Computed values

Crystal  Space group  System  Theory  Remark  Result
Pd₇Ni  #225  -  PBEsol+DMFT  -  largest long-lived d-shell local moment in the paramagnetic state 0.902 Bohr magnetons; max. instantaneous d moment 1.035 Bohr magnetons
ScGaAl  #62  -  PET-MAD-S 1.6 (machine-learned potential)  without LO-TO splitting  ω_max(Γ) 306 cm⁻¹
tetragonal zircon bismuth vanadate  -  vanadium-site Ti, substituted fraction x = 1/6  r²SCAN  -  a 7.271 angstrom; c-axis lattice parameter 6.469 angstrom; average nearest-neighbor distance at the 4-coordinate dopant site 1.816 angstrom; per-atom volume change ΔV/V0 -0.467 %
MgAu₃Zn₄  #12  (010) surface plane, t_film = 9.1 Å  BEEF-vdW  doubtful: it includes the strain energy of another functional's geometry  surface energy per unit area 0.98 J/m2